Simulation summary

Q: What does PBEsol on rescaled r2SCAN geometries give for the Mo-H pair (Mo on Cu's site and interstitial H) in Cu (space group Fm-3m) (108-site supercell) (remark: not checked against measurements)?
A: The binding energy (of the most stable configuration found, positive if they attract) is 0.198 eV.